DFT results

CrMnAsF [Pmmn, orthorhombic] was studied in r²SCAN+rVV10, where its formation enthalpy equals -1.27 eV/atom. SrTaSO7 [P-1] was studied in r2SCAN, where its formation enthalpy equals -2.48 eV/atom. Within r²SCAN+rVV10, In23C40F37 [P1, triclinic] is found to have a formation enthalpy of -1.38 eV/atom. Within r²SCAN+U, Ni6MoO9 [R-3, rhombohedral] is found to have a formation enthalpy of -1.31 eV/atom. Ga2Ti5N3 [R-3m] was studied in r2SCAN, where its formation enthalpy equals -1.44 eV/atom. Within r²SCAN+U, NaNiCoVO6 [C2, monoclinic] is found to have a formation enthalpy of -1.65 eV/atom. Within r2SCAN, HfTa2Sn3 [Fmmm, orthorhombic] is found to have a formation enthalpy of -0.18 eV/atom. Within r²SCAN+U, CrV2O5 [Cc, monoclinic] is found to have a formation enthalpy of -2.47 eV/atom. Within r²SCAN+U+rVV10, Sn2VO5 [P21/c] is found to have a formation enthalpy of -2.00 eV/atom. LiMgCr6GaC3 [P312, trigonal] was studied in r2SCAN, where its formation enthalpy equals 0.06 eV/atom. Within r²SCAN+rVV10, Y3RuSb6 [P2_1, monoclinic] is found to have a formation enthalpy of -0.84 eV/atom. Within r2SCAN, Sc2ZrO5 [Cmcm, orthorhombic] is found to have a formation enthalpy of -3.79 eV/atom.